First-principles data

Formula	Space group	System	Theory	Remark	Result
MnPt2Al	P4/mmm	(110) surface, 4.0 Å film	DFT (LDA)	not the ground state	work function Φ 4.9 eV
CaMgS2	-	(001) film, about 8 Å thick (on the ordered crystal's own axes), with Mn for the outermost Mg	HISS	-	E_vac − E_VBM 5.5 eV
CrSrF5	C2/c, #15	-	DFT (r2SCAN)	-	a 9.296 Å; unit-cell edge length b 6.715 Å; c lattice constant 7.713 Å
Al3La3Si	Imm2, #44	-	DFT-PBEsol	-	density of states within about 0.2 eV of the Fermi energy 0.840 states/eV per atom; VRH shear modulus G 28.72 GPa; Young's modulus E in the Hill approximation 73.84 GPa; polycrystalline Poisson's ratio ν (Hill average) 0.285; polycrystalline longitudinal elastic wave velocity v_l 4.452 km/s; transverse elastic wave velocity in the polycrystal 2.439 km/s
Al2CuAgTa2	Pm, #6	Nb at the Ta position (Nb_Ta) (next to 2 Ag, 7 Al, 3 Cu and 4 Ta), 1/12 substitution	hybrid DFT (HSE06)	doubtful: the average over energy may be far from the value at the Fermi level itself, and can even change the other way	density of states within about 0.4 eV of the Fermi energy 0.407 states/eV per atom
RhCuSrSb2	P4/nmm, #129	-	DFT (r2SCAN)	-	a 4.584 Å; c lattice constant 10.68 Å; calculated density 7.368 g/cm³; mean NN distance 2.804 Å; smallest interatomic separation 2.620 Å
dicalcium germanate	Fddd, #70	Al at the Ge position (Al_Ge), 1/6 substitution	TASK	-	net spin magnetic moment per cell 1 μB; largest local spin magnetic moment μ_spin 0.189 μB
GaPd4La2As3	C222, #21	In at the Pd position (In_Pd) (site 3 of 3), 1/12 substitution	DFT (r2SCAN)	-	substitution energy E_sub 1.5 eV
Al5Co6Nb	Cmmm, #65	(010) facet, 18.3-Å-thick slab	DFT-PBEsol	-	specific surface energy 2.0 J/m^2
PtHf2Se3Te3	-	S at the Se position (S_Se) (site 2 of 3) in a sheet, 1/9 substitution	optB86b-vdW	-	theoretical largest spacing between adjacent energy levels near the Fermi level 0.412 eV; theoretical ε(lowest unoccupied) − ε(highest occupied) 0.412 eV
Y4Au3Zn	Pmm2	neutral Y-on-Au antisite (site 2 of 3), 32-atom cell	DFT (r2SCAN)	-	mean radial shift ⟨Δr⟩ of the defect's first neighbours (negative if inward) 0.178 Å; maximum host-atom displacement 0.331 Å
Au2PdNi3Ta2	C222, #21	-	SevenNet-0 (machine-learned potential)	-	formation energy -0.2 eV atom⁻¹
C49 titanium disilicide	Cmcm, #63	-	DFT-PBEsol	-	density of states within about 0.2 eV of the Fermi energy 0.262 states/eV per atom
AgCo2	P-3m1, #164	-	PBEsol+DMFT	-	largest long-lived d-shell local moment in the paramagnetic state 1.061 μB; largest equal-time local magnetic moment of any d shell 1.702 μB; quasiparticle mass enhancement 2.759
Rh3MgCa2	P63/mmc, #194	(10-10) facet, 14.2-Å-thick slab	DFT-PBEsol	-	work function Φ 3.1 eV
CdPbSeTe	P1, #1	neutral Te-on-Cd antisite (Te_Cd) (site 2 of 3), 36-atom supercell, elemental reference states	r2SCAN-L	doubtful: it includes the strain energy of another functional's geometry	energy of formation 1.7 eV
NiPd6Mn	P4/mmm, #123	Co at the Ni position (Co_Ni), 1/4 substitution	DFT (r2SCAN)	-	a 3.861 Å; c lattice constant 7.764 Å; average of the 12 shortest interatomic distances from the doping site 2.721 Å; relative change in volume per atom 0.174 %
BaGeP2	I-42d, #122	(110) facet, 5.1-Å-thick slab	DFT-PBEsol	-	specific surface energy 0.5 J/m^2
AlZn4Cu3Y2	P-4m2, #115	-	WC	-	density of states within about 0.4 eV of the Fermi energy 0.534 states/eV per atom
Hf4C2SbAs	P-6m2, #187	(11-20) facet, 6.7-Å-thick slab	DFT (r2SCAN)	-	specific surface energy 2.0 J/m^2
GaInNAs	Pmc21, #26	-	PET-OMAD-S (machine-learned potential)	-	elastic Debye temperature θ_D 322.1 K
MoNb2Ta2P5	P-6m2, #187	neutral Ta interstitial (Ta_i), 30-atom simulation cell	hybrid DFT (HSE06)	-	density of states within about 0.4 eV of the Fermi energy 0.287 states/eV per atom
W7Ti2	P-3m1, #164	-	DFT (r2SCAN)	-	density of states within about 0.4 eV of the Fermi energy 0.682 states/eV per atom
antiperovskite InSc3N	-	Ge at the In position (Ge_In), 1/7 substitution	hybrid DFT (HSE06)	doubtful: it includes the strain energy of another functional's geometry	substitution energy E_sub 0.0 eV
GaAl4NAs4	Cm	Te substituting for As (site 1 of 4), 1 in 20	hybrid DFT (HSE06)	-	theoretical largest spacing between adjacent energy levels near the Fermi level 1.147 eV; theoretical ε(lowest unoccupied) − ε(highest occupied) 0.000 eV
Mo2CSi	P-6m2, #187	(11-20) facet, 4.4-Å-thick slab	DFT (r2SCAN)	-	density of states within about 0.2 eV of the Fermi energy 0.669 states/eV per atom
Al2MoZr3N2	P3m1, #156	-	DFT-PBEsol	-	volume 15 Å3/atom
Ni3Co3Cr2	Pmmm, #47	Ag at the Ni position (Ag_Ni) (next to 6 Co, 4 Cr and 2 Ni), 1/12 substitution	r2SCAN+rVV10	doubtful: it includes the strain energy of another functional's geometry	substitution energy E_sub 1.5 eV
Hg2BeTe3	P3m1, #156	Ag at the Hg position (Ag_Hg) (site 2 of 4), 6.25% Ag doping	DFT-PBEsol	doubtful	net spin magnetic moment per cell 0.473 μB; largest local spin magnetic moment μ_spin 0.039 μB
Zr2PtPd5	Pbam	neutral Pt vacancy, 32-atom cell	MS-PBEl	-	density of states within about 0.4 eV of the Fermi energy 0.434 states/eV per atom
Sn3Pb3S2Se4	P-3m1, #164	Bi at the Sn position (Bi_Sn) (site 1 of 2), 1/12 substitution	DFT (r2SCAN)	-	theoretical ε(lowest unoccupied) − ε(highest occupied) 0.000 eV
TaLa2KO6	C2/m, #12	F at the O position (F_O) (site 1 of 4), 1/24 substitution	hybrid DFT (HSE06)	-	theoretical largest spacing between adjacent energy levels near the Fermi level 4.062 eV; theoretical ε(lowest unoccupied) − ε(highest occupied) 1.142 eV; net spin magnetic moment per cell 1 μB; largest local spin magnetic moment μ_spin 0.048 μB